Calculated properties

Crystal	Symmetry	Case	Functional	Remark	Result
amorphous oxide with a metal composition of In:Ga:Zn = 1:3:6	-	O atom (of a hydroxyl; neighbours Zn at 1.95 Å (which has 3 O), Zn at 2.00 Å (4 O), Zn at 2.22 Å (5 O); H at 0.976 Å; 0.98 Å from the defect) at interstitial H (charge -1; as a hydroxyl; nearest metals Zn at 2.4 Å, Ga at 2.4 Å, Zn at 2.5 Å, Zn at 2.6 Å and Ga at 2.6 Å)	HSE06 ΔSCF on r2SCAN geometries	a learned potential made the glass; metals trap two of the electrons, and in HSE06 such forms are almost never as stable as charge +1; includes a lasting rearrangement of the glass; without the cell's charged background, about 0.2 eV higher per unit of positive charge	core-level O 1s binding-energy shift (relative to its element's mean in the defect-free film) 0.56 eV
amorphous In-Ga-Zn oxide (In:Ga:Zn = 1:1:2)	-	In atom (neighbours O at 2.04, 2.05, 2.07 and 2.14 Å; nearest metal Zn at 3.03 Å; 2.16 Å from the defect) at an O vacancy (charge +2; the missing O was bonded to 1 In, 1 Ga and 1 Zn; nearest metals In at 2.2 Å, Ga at 2.3 Å, Zn at 2.4 Å, Zn at 3.2 Å and Zn at 3.3 Å)	HSE06 on r2SCAN geometries	such values missed their lab check, which had only other elements; a learned potential made the glass	quadrupole coupling C_Q of ¹¹⁵In 372 MHz; field-gradient asymmetry η 0.82
wurtzite gallium mononitride	-	P dopant on a N site complexed with a missing Ga atom, spin-polarized, total moment 1 μB at charge state 0 and 0 μB at charge state -1	DD-r2SCAN	the same atoms are lower as another defect; it has rearranged away from the named sites; a lower electronic state was found; the carrier changes its orbital on the way; a real capture probably passes through an excited state; one vibration describes it poorly; from an extrapolated curve; such barriers missed their lab check, and real ones can be far lower	classical capture barrier from the configuration-coordinate curves (electron capture at charge 0) 1.86 eV
β-trisilicon tetranitride	-	C dopant on a Si site, relaxed off-site C configuration, -2 charge state	HSE06 (partly with r2SCAN force constants) + T-matrix	not checked against measurements; the defect's scattering is probably a little low; a charged defect's resonance can depend on the cell's size; this method makes the pure crystal's conductivity far too high	lowest resonant phonon-scattering frequency (sharp or broad, from the scattering phase shifts) 6.2 THz
gas-phase ligand exchange MoOF4 + Al(N(CH3)2)3 → MoO(N(CH3)2)F3 + Al(N(CH3)2)2F	-	-	ωB97M-V//ωB97X-D3(BJ)	not checked against measurements	reaction enthalpy at 298 K -94.2 kJ/mol; Gibbs energy of reaction at 100 °C and 1 bar -106.5 kJ/mol; Gibbs energy of reaction at 200 °C and 1 bar -109.3 kJ/mol; Gibbs energy of reaction at 300 °C and 1 bar -112.0 kJ/mol; Gibbs energy of reaction at 400 °C and 1 bar -114.7 kJ/mol
amorphous HfO₂ surface at a coverage of 6.7 F atoms per nm²	-	surface F atom (bonded to Hf; 1.8 Å below the adsorbate-free surface's top heavy atom) beside intact adsorbed ZnEt2, adsorbed at a surface density of 0.84 × 10¹⁴ per cm²	HSE06 ΔSCF on r2SCAN+rVV10 geometries	its lab check passed, but had no case like this; one small patch, and a learned potential made the glass; the surface is metastable, as it has a lower form; a bond of the surface opens	core-level F 1s binding energy (from the vacuum level of the adsorbate-free surface, calibrated to one measured line) 690.20 eV
indium gallium zinc oxide (InGaZnO₄)	P2/m, no. 10	W dopant on an In site, Ga and Zn ordered in rows, charge +1, spin 1, on the In site with 6 O at a mean 2.19 Å, about C2h symmetry, nucleus: Ga with 5 O at 1.86 to 2.16 Å, 3.61 Å from the atom with the most spin, mean of 2 alike	PBEsol on HSE06 geometries	sensitive to the k-mesh; rough, as it's sensitive to the k-mesh; the isotropic part lacks core polarization	isotropic ⁶⁹Ga hyperfine coupling a 7.87 MHz; axial ⁶⁹Ga hyperfine coupling b (A∥ = a + 2b) 0.60 MHz
CHCH(CH)O* → CHCHO* + CH* on Ir(100)	-	-	rev-vdW-DF2	not checked against measurements	reaction energy (each species adsorbed separately) -1.27 eV
aqueous Ge-Si scission with F⁻ as the etching species (Ge(SiH₃)(OH)F-SiH₃ cluster for SiGe)	-	explicit solvation by 3 further H2O, 1 mol dm⁻³ etchant, by an associative mechanism	ωB97M-V/SMD//B3LYP-D4	this method missed its lab check; the change with temperature is unreliable; B3LYP-D4 and ωB97M-V disagree, so the saddle may be misplaced; ωB97M-V's barriers for Ge and SiGe are far above those from measured etch rates	Gibbs energy barrier at 80 °C (largest rise from the reactants or any minimum reached first) 137.0 kJ/mol; log10 of the Eyring rate per bond in s⁻¹ (80 °C, 1 mol/L of etchant) -7.4
indium adatom on rhenium (0001)	-	-	r2SCAN+rVV10	-	distance to the nearest Re atom (at the easiest hop's saddle) 2.80 Å; height above the clean surface's outermost atom (at the easiest hop's saddle) 2.42 Å; Bader charge (at the easiest hop's saddle) 0.35 e; magnitude of its Hirshfeld spin moment (at the easiest hop's saddle) 0.00 μB
As-doped diamond (Fd-3m) with [As] = 5.5×10²¹ cm⁻³ (3.12 at.% on C sites)	-	periodic charge-neutral doping, pristine r2SCAN lattice constants, SOC not included	r2SCAN meta-GGA	the same calculation in HSE06 missed its lab check; the Fermi level is uncertain	Fermi level above the valence band edge 4.575 eV
Ti₂AlN	P6₃/mmc, no. 194	Rh at an interstitial site	RPBE on r2SCAN geometries	not checked against measurements	solution energy (against bulk Rh) 0.72 eV
the reaction SiHCl3* → SiCl3* + H* on Si-terminated Mo3Si(110) precovered with 14.8 F per nm²	-	1.35 nm² cell	rev-vdW-DF2	this method missed its lab check on clean surfaces' barriers; the layer has a lower arrangement that the search missed; the surface itself rearranges; counts from the reactant's rearranged layer; the top may be too high, as its layer is in a higher form than the reactant's; may include a further rebuilding of the surface; the barrier may be too low, as DFT didn't follow the whole path; it binds differently on the clean surface; the clean surface's value is doubtful	energy of the transition state less that on the clean surface, both relative to the gas 1.61 eV
polar Pca2_1 HfO₂(001) slab between two RhAl(110) electrodes held at the same potential	-	8 cation planes thick, CsCl-type RhAl strained to fit the film, abrupt single-domain model, polarization counted from cubic fluorite, polarized from bottom to top, with one O moved from the film's outermost layer into the electrode at the top interface, one per 79 Å², neutral cell	r2SCAN+rVV10	not checked against measurements; an electrode reconstructed	distance from the emptied site to the nearest Rh (after relaxation) 1.71 Å; distance from the emptied site to the nearest O (after relaxation) 2.33 Å; distance from the emptied site to the nearest Hf (after relaxation) 1.73 Å; distance from the emptied site to the nearest Al (after relaxation) 2.48 Å; distance from the moved O to the nearest Rh (after relaxation) 2.27 Å; distance from the moved O to the nearest O (after relaxation) 2.61 Å
amorphous Al2O3 on amorphous In3GaZn2O8	-	Al atom (bonded to 5 O at 1.85 to 1.93 Å; 2.3 Å from the defect's centre; 0.7 Å into the amorphous Al2O3 from the interface) at an O vacancy (charge 0; 0.4 Å into the amorphous Al2O3 from the interface) in a stack	r2SCAN ΔSCF on HSE06 geometries	atoms' shifts narrowly missed their lab check; one small model of the interface; the frozen core made Al's shifts 12% off in test molecules	core-level Al 2p binding-energy shift (relative to the same atom without the defect) 0.07 eV
the gas-phase dissociative electron attachment e⁻ + ScCl2(OtBu) → ScCl(OtBu) + Cl⁻	-	-	PBE0-D3(BJ)//ωB97X-D3(BJ)	not checked against measurements	thermochemical threshold energy at 0 K 1.69 eV